Computed values

At the r2SCAN with HSE06 band edges level, a film of TiSi2 on SiGe (100) shows an electron barrier of 0.60 eV and a hole barrier of 0.44 eV.

At the r2SCAN+rVV10 with HSE06 band edges level, Pt6Si5 (001) (P2_1/m) on top of HfS3 (001) (P2_1/m) (remark: this method failed a lab check: a barrier's change between two metals on one substrate) shows an electron barrier of 0.15 eV and a hole barrier of 1.79 eV.

At the r2SCAN+rVV10 with HSE06 band edges level, PtCoO2 (01-12) (R-3m) on top of Sr2ZnN2 (110) (I4/mmm) (remark: this method failed a lab check: a barrier's change between two metals on one substrate) shows an electron barrier of 0.83 eV and a hole barrier of 0.79 eV.

According to r2SCAN with HSE06 band edges, a film of TaN on CdTe (110) (remark: this method failed a lab check: a barrier's change between two contacts on one III–V crystal; this method failed a lab check: a barrier's change between two nitrides or other such compounds on Si or Ge) has an electron barrier of -0.54 eV and a hole barrier of 1.78 eV.

According to r2SCAN with HSE06 band edges, a film of Zr5Si3 on Si (100), with interfacial Sb (remark: this method failed its lab check) has an electron barrier of 0.27 eV and a hole barrier of 0.85 eV.

According to r2SCAN+rVV10 with HSE06 band edges, Cr (110) on LaInO3 (001) (orthorhombic perovskite structure) has an electron barrier of 0.71 eV.

According to r2SCAN+rVV10 with HSE06 band edges, Fm-3m Al(100) on Fd-3m La2Sn2O7(100) (remark: this method failed a lab check: a barrier's change between two metals on one substrate) has an electron barrier of 0.77 eV and a hole barrier of 3.67 eV.

At the r2SCAN with hybrid band edges level, a-Hf0.9Si0.1O2 on top of Ge7Sn (remark: a learned potential made the glass; this method failed its lab check) shows an electron barrier of 3.35 eV and a hole barrier of 3.111 eV.

According to r2SCAN+rVV10 with HSE06 band edges, Ag (111) (Fm-3m) on top of Ca3VN3 (010) (Cmcm) (remark: this method failed a lab check: a barrier's change between two metals on one substrate) has an electron barrier of 1.32 eV and a hole barrier of 0.59 eV.

According to r2SCAN+rVV10 with HSE06 band edges, Ni (100) (Fm-3m) on top of SnO (001) (P4/nmm) (remark: this method failed a lab check: a barrier's change between two metals on one substrate) has an electron barrier of -0.15 eV and a hole barrier of 0.39 eV.

At the r2SCAN+rVV10 with HSE06 band edges level, Au (111) on SrMoO4 (001) (scheelite structure) shows an electron barrier of 1.71 eV.

According to r2SCAN+rVV10 with HSE06 band edges, In (101) (I4/mmm) on top of CaIr2P2 (0001) (P3_221) (remark: this method failed a lab check: a barrier's change between two metals on one substrate) has an electron barrier of 0.40 eV and a hole barrier of 0.28 eV.

At the r2SCAN+rVV10 with HSE06 band edges level, NiSi (111) (Pnma) on top of MoTe2 (0001) (P6_3/mmc) (remark: this method failed a lab check: a barrier's change between two metals on one substrate) shows an electron barrier of 0.37 eV and a hole barrier of 0.84 eV.

According to r2SCAN+rVV10 with HSE06 band edges, Ta(110) on YF3(010) (β-YF3 structure) has an electron barrier of 3.34 eV.

At the r2SCAN with HSE06 band edges level, HfC on α-Ga2O3(0001) (remark: this method failed its lab check) shows an electron barrier of -0.16 eV and a hole barrier of 4.79 eV.

At the r2SCAN+rVV10 with HSE06 band edges level, monolayer α-In2Se3 (tetrahedral In down) on Ti(10-11) (remark: the sheet didn't stay whole; this method failed a lab check: a barrier's change between two contacts, against spectra) shows an electron barrier of 0.481 eV and a hole barrier of 1.057 eV.

At the r2SCAN with HSE06 band edges level, a film of Ho on AlSb (001) (remark: this method failed a lab check: a barrier's change between two contacts on one III–V crystal; this method failed a lab check: a barrier's change between two nitrides or other such compounds on Si or Ge; 4f levels left out) shows an electron barrier of 0.60 eV and a hole barrier of 0.97 eV.

At the r2SCAN+rVV10 with HSE06 band edges level, monolayer MoSe2 on 1T-TaSe2 (remark: this method failed a lab check: a barrier's change between two contacts, against spectra) shows an electron barrier of 1.089 eV and a hole barrier of 0.716 eV.

At the r2SCAN+rVV10 with HSE06 band edges level, Fddd TiSi2(111) on I-42m Zr3GeO8(103) (remark: this method failed a lab check: a barrier's change between two metals on one substrate) shows an electron barrier of 1.37 eV and a hole barrier of 4.34 eV.

At the r2SCAN with HSE06 band edges level, a film of PdSi on Si (100), with interfacial Sc (remark: this method failed its lab check) shows an electron barrier of 0.37 eV and a hole barrier of 0.75 eV.

According to r2SCAN+rVV10 with HSE06 band edges, YSi2 (001) (I4_1/amd) on top of LiI (100) (Fm-3m) (remark: this method failed a lab check: a barrier's change between two metals on one substrate) has an electron barrier of 2.89 eV and a hole barrier of 2.07 eV.

According to r2SCAN+rVV10 with HSE06 band edges, La2BiO2 (101) (I4/mmm) on top of LaOF (101) (P4/nmm) (remark: this method failed a lab check: a barrier's change between two metals on one substrate) has an electron barrier of 1.83 eV and a hole barrier of 4.56 eV.

According to HSE06, tellurium substituting for phosphorus at the Au(001)/InP(001) interface (1.43×10¹⁴ per cm²) (remark: a lone dopant may differ; an idealized interface; the same calculation in r2SCAN failed its lab check on Si and Ge) has an electron barrier of 0.11 eV and a hole barrier of 1.24 eV.

At the r2SCAN+rVV10 with HSE06 band edges level, Fm-3m Co2FeAl(110) on R-3m Ba3As2O8(01-12) (remark: this method failed a lab check: a barrier's change between two metals on one substrate) shows an electron barrier of 1.88 eV and a hole barrier of 4.39 eV.